Calculated properties

DD-PBE0 + transition-state theory with r2SCAN prefactors run on interstitial O in amorphous InGaZnO4 (cooled at 270 K/ps), mean over sites (remark: a learned potential made the glass; not checked against measurements; it may sooner change its charge at most sites; a lower hop is often missed) finished: log10 Γ for the lowest-barrier hop of the O–O bond onto a different pair of O, Γ in s⁻¹, q = 0, 100 °C = -7.0, log10 Γ for the lowest-barrier hop of the O–O bond onto a different pair of O, Γ in s⁻¹, q = 0, 250 °C = -1.3, log10 Γ for the lowest-barrier hop of the O–O bond onto a different pair of O, Γ in s⁻¹, q = 0, 400 °C = 1.9
HSE06 hybrid DFT run on nitrided SiO2 on (001) silicon, added O atom (bonded to 1 H at 0.96 Å and 1 Si at 1.64 Å with an angle of 125°; 0.2 Å into the amorphous SiO2 from the interface) at a Si dangling bond (backed by three Si) with added OH (charge 0; 0.1 Å into the Si from the interface) in a stack (remark: one small model of the interface) finished: IAO partial charge on O in the ground state = -0.83 e
harmonic transition-state theory on RPBE//rev-vdW-DF2 run on elementary step *SiH2Br → *SiHBr + *H over Sc/Si-terminated ScSi(010) (lattice parameters ordered c < a < b) (remark: the saddle has no imaginary mode on a rigid slab; a lower minimum than the products' lies just after the saddle) finished: log10 of the reverse rate constant in s⁻¹ at 300 °C, per site at unit coverages = 9.8
DFT (PBEsol) run on bare Ru(0001), band of the bend of SiH bonded to three Ru (the lower in wavenumber of 2 such; one mode per cell) at the reacting site after the step SiH3(NiPr2) → SiH3* + NiPr2*, 1.0 nm² cell (remark: not checked against measurements; the product may have lower forms) finished: integrated IR absorption intensity per cell, polarised along the surface normal = 2.6 km/mol
r2SCAN molecular dynamics run on free-standing SLG, one impact of a neutral 25 eV Ar atom, normally incident on a substrate at 0 K, aimed 0.1 Å off the center of the widest hollow among the outermost atoms, along a line 1.32 and 1.36 Å from two top-layer carbon atoms, depths from the outermost substrate atom, negative on the vacuum side (remark: one trajectory, not a mean) finished: nearest-neighbor distance dNN of the projectile at 1.2 fs = 3.43 Å, nearest-neighbor distance dNN of the projectile at 7.1 fs = 2.85 Å, nearest-neighbor distance dNN of the projectile at 13.2 fs = 2.31 Å, nearest-neighbor distance dNN of the projectile at 20.4 fs = 1.94 Å, nearest-neighbor distance dNN of the projectile at 22.3 fs = 1.92 Å, nearest-neighbor distance dNN of the projectile at 48 fs = 2.95 Å
HSE06 on r2SCAN geometries run on GaSb in F-43m, under (110)[001] shear, all other stress components relaxed (remark: the same calculation in r2SCAN missed its lab check; a rough estimate, from a coarse k-mesh) finished: ideal shear strength (estimated at the r2SCAN peak strain) = 10.4 GPa
RPBE//r2SCAN+rVV10 run on fluorinated bixbyite In2O3(111), with 3.4 F per nm², ligand transfer F* + AlCl(CH3)2 → CH3* + AlFCl(CH3), which hands CH3 to a top In atom (originally bonded to 3 O and 3 F; already with 2 CH3 in place of as many F; already 2.7 Å from its original site), 1.78 nm² cell (remark: r2SCAN+rVV10 missed its lab check on barriers; the barrier may be largely the molecule's release from another site; the reagent may bind far more strongly at the surface's O) finished: activation energy from the adsorbed state = 1.34 eV
harmonic transition-state theory on RPBE//rev-vdW-DF2 run on scission of surface-bound Hf(NH2)F into surface-bound HfF and NH2 on the Hf/N termination of HfN(100) finished: log10 of the rate constant of the forward reaction in s⁻¹ at 200 °C = -3.5, log10 of the rate constant of the forward reaction in s⁻¹ at 300 °C = -0.7, log10 of the rate constant of the forward reaction in s⁻¹ at 400 °C = 1.3, log10 of the reverse rate constant in s⁻¹ at 300 °C, per site at unit coverages = 8.6
r2SCAN ΔSCF run on β-Si3N4 in P63/m, O_N–Hf_Si complex, charge +1, on the N site with 3 Si at 1.73 Å, atom: O with 2 Si at 1.72 to 1.73 Å and 1 Hf at 2.04 Å, part of the defect (remark: such values missed their lab check) finished: O 1s core-level binding energy shift relative to substitutional O on the N site in charge state +1 = -0.54 eV, O 1s BE shift due to initial-state effects, relative to the O-on-N defect at q = +1 = -0.63 eV, core-hole screening contribution to the O 1s binding-energy shift with respect to substitutional O_N with charge +1 = 0.09 eV
r2SCAN meta-GGA run on amorphous In-Ga-Zn oxide (In:Ga:Zn = 5:1:3), Zn atom (with a share of the trapped electrons; neighbours O at 2.00, 2.02 and 2.03 Å; nearest metal Ga at 2.46 Å; 1.57 Å from the defect) at an O vacancy (charge 0; the missing O was bonded to 1 In, 1 Ga and 1 Zn; nearest metals Ga at 1.4 Å, Zn at 1.6 Å, In at 2.1 Å, Zn at 3.3 Å and Zn at 3.4 Å) (remark: not checked against measurements; a learned potential made the glass; with the core hole its sign may differ) finished: initial-state ΔBE(Zn 1s) vs. the Zn mean in the defect-free film = 0.70 eV, initial-state zinc 1s core-electron binding energy minus that of the same atom without the defect = 0.76 eV
HSE06 hybrid DFT run on SiO2 on the (0001) and (000-1) surfaces of 4H-SiC, Si atom (bonded to 3 C at 1.86 to 1.97 Å; 1.9 Å from the defect's centre; 6.4 Å into the 4H-SiC from the interface at the C face (000-1) of 4H-SiC) at a C vacancy (charge 0; 6.4 Å into the 4H-SiC from the interface at the Si face (0001) of 4H-SiC) in a stack (remark: one small model of the interface) finished: IAO partial charge on Si in the ground state = 0.73 e
LAK with a full core hole on r2SCAN geometries run on amorphous In-Ga-Zn-O (In:Ga:Zn = 4:1:1), mean spectrum of 8 random O atoms, pristine, quenched model 6, 1 eV broadening, energies calibrated against the measured ZnO peak (remark: not checked against measurements; a learned potential made the glass) finished: peak photoabsorption cross section in the single-peaked O K-edge spectrum = 0.94 Mb
r2SCAN on HSE06 geometries run on α-Al2O3 in R-3c, La_Al–C_Al complex, charge 0, spin 1/2, about C1 symmetry, nucleus: Al with 6 O at 1.83 to 1.98 Å, 2.67 Å from the atom with the most spin (remark: the isotropic part lacks core polarization) finished: isotropic hyperfine parameter a for ²⁷Al = 28.9 MHz, b(²⁷Al) = (A∥ − A_iso)/2 = 2.19 MHz
HSE06 ΔSCF on r2SCAN+rVV10 geometries run on bare Ge(100), with buckled dimers (p(2×2)), surface Ge atom (bonded to 3 Ge, and to N of the adsorbate; 0.5 Å below the adsorbate-free surface's top heavy atom; one of 2 alike) beside the adsorbed product of the step Hf(NMe2)3* → Hf(NMe2)2* + NMe2* (earlier: Hf(NMe2)4 dissociates at its bond to NMe2), coverage 0.78 per nm² (remark: its lab check passed, but had no case like this; a 3p hole stands in for the 3d one; the product may have lower forms) finished: BE(Ge 3d5/2) relative to E_vac of the surface prior to adsorption (single-line experimental calibration) = 34.07 eV, Ge 3d5/2 core-level shift with respect to the substrate line = 0.25 eV
HSE06 ΔSCF on r2SCAN+rVV10 geometries run on hydroxylated monoclinic ZrO2(-111), with 4.5 bridging OH per nm², C atom (bonded to H and 3 F) of intact adsorbed CHF3, coverage 0.75 per nm² (remark: its lab check passed, but had no case like this; less sure, as electrons probably drifted into a level that the hole pulls down) finished: BE(C 1s) relative to E_vac of the surface prior to adsorption (single-line experimental calibration) = 297.82 eV
HISS + transition-state theory with r2SCAN prefactors run on interstitial H in amorphous In-Zn oxide (In:Zn = 1:2), 156-atom sample no. 6 (remark: a learned potential made the glass; the activation energy is too high, to judge by measurements) finished: log₁₀(D / cm² s⁻¹) in charge state +1 at 100 °C = -17.4, log₁₀(D / cm² s⁻¹) in charge state +1 at 200 °C = -13.8, log₁₀(D / cm² s⁻¹) in charge state +1 at 300 °C = -11.5, log₁₀(D / cm² s⁻¹) in charge state +1 at 400 °C = -9.8
r2SCAN on HSE06 geometries run on monoclinic HfO2 in P21/c, Sc on Hf's site next to Sc on Hf's site, charge -1, spin 1/2, about C1 symmetry, nucleus: Sc with 7 O at 2.06 to 2.26 Å, part of the defect, 2.14 Å from the atom with the most spin (remark: transition-metal guests' couplings missed their lab check; this charge is never the stable one) finished: a_iso(⁴⁵Sc) = -16.4 MHz, ⁴⁵Sc dipolar hyperfine coupling constant T (A∥ = a_iso + 2T) = 0.38 MHz
DFT (PBEsol) run on La5Cu4As4O4Cl2 in I4/mmm, r2SCAN structure finished: product of bulk resistivity and electron mean free path for current along a, with constant mean free path = 36.4 ×10⁻¹⁶ Ω m², ρλ along the c axis at constant λ = 666000 ×10⁻¹⁶ Ω m², resistivity-mean free path product ρλ in the constant-λ approximation (from the orientationally averaged conductivity) = 54.7 ×10⁻¹⁶ Ω m²
G0W0@ωB97X-D3(BJ)//ωB97X-D3(BJ) run on gaseous GeF4(NHMe2), name: (dimethylamine)tetrafluorogermanium (remark: not checked against measurements) finished: binding energy of occupied level 16, counted from the highest, with levels of like energy grouped = 22.9 eV, binding energy of occupied level 17, counted from the highest, with levels of like energy grouped = 24.5 eV, binding energy of occupied level 18, counted from the highest, with levels of like energy grouped = 30.4 eV, binding energy of occupied level 19, counted from the highest, with levels of like energy grouped = 35.4 eV, binding energy of occupied level 20, counted from the highest, with levels of like energy grouped = 36.5 eV
harmonic transition-state theory on optB88-vdW//rev-vdW-DF2 run on cleavage of one Al–Cl bond in adsorbed Al(N(CH3)2)Cl2 to give adsorbed Al(N(CH3)2)Cl and Cl on Al-terminated NiAl(100) (remark: the same calculation in rev-vdW-DF2 missed its lab check on barriers) finished: log10 of the rate constant of the forward reaction in s⁻¹ at 200 °C = 10.3, log10 of the rate constant of the forward reaction in s⁻¹ at 300 °C = 10.8, log10 of the rate constant of the forward reaction in s⁻¹ at 400 °C = 11.1, log10 of the reverse rate constant in s⁻¹ at 300 °C, per site at unit coverages = 9.5, reactive sticking coefficient at 300 °C (log10) = 0.0
r2SCAN meta-GGA run on diffusion of the Cu self-interstitial along the Σ5 (310)[001] symmetric tilt grain boundary in θ-CuAl2 (remark: not checked against measurements) finished: E_segr vs the same defect in bulk CuAl2 (<0 = bound) = -1.09 eV
transition-state theory with Eckart tunneling on CCSD(T)//ωB97X-D3(BJ) run on the gas-phase protolysis BCl2I + HI → BClI2 + HCl (remark: the same calculation in ωB97M-V missed its lab check on rates; its basis overbinds saddles with such heavy atoms, so the barrier is probably too low) finished: log10 rate constant (cm3 molecule-1 s-1, 100 °C, high-P limit) = -27.4, log10 rate constant (cm3 molecule-1 s-1, 200 °C, high-P limit) = -24.4, log10 rate constant (cm3 molecule-1 s-1, 300 °C, high-P limit) = -22.4, log10 rate constant (cm3 molecule-1 s-1, 400 °C, high-P limit) = -20.9
HSE06-D3(BJ)//r2SCAN+rVV10 run on amorphous SiO2 with 1.4 free OH per nm², reaction Si* + Htfac(g) → Si(tfac)* + H* (on O) (tfac = trifluoroacetylacetonate) at a top Si atom (originally bonded to 4 O), surface unit cell of 1.45 nm² (remark: not checked against measurements; one patch of a glass that a learned potential made; the site is in a strained three-membered ring; the surface is metastable, as it has a lower form) finished: energy of reaction for ligand uptake = -1.72 eV
HSE06 hybrid DFT run on C_O-F complex near the a-Al2O3/a-InGaZnO4 interface, 6.3 Å into the a-InGaZnO4 from interface 2 (remark: one site in one model; includes a wider rearrangement of the stack; a lower state of another sort isn't counted; an unsure charge correction; its depth differs with its charge; not checked against measurements) finished: binding energy Eb referenced to an isolated F atom, positive for a bound state, for the Fermi level at the valence band maximum of amorphous InGaZnO4 = 1.13 eV, E_bind of F (isolated-atom reference, positive = stable against loss of the atom), EF at mid-gap of amorphous InGaZnO4 = 2.44 eV, binding energy of F relative to a free F atom (positive if bound), Fermi level at the CBM of amorphous InGaZnO4 = 4.52 eV